At the r²SCAN level, monoclinic Li$_{8}$Cu$_{5}$O$_{10}$ [#8] shows a net magnetization of 0.00 μB per atom. At the r2SCAN+rVV10 level, monoclinic MnUSe$_{4}$ [#10] shows a net magnetization of 0.83 μB per atom. According to r²SCAN, Ca2Co7P4 [Pmn21] has a net magnetization of 0.00 μB per atom. According to r2SCAN+rVV10, rhombohedral Na$_{4}$PuSb$_{3}$Te$_{8}$ [#166] has a net magnetization of 0.00 μB per atom.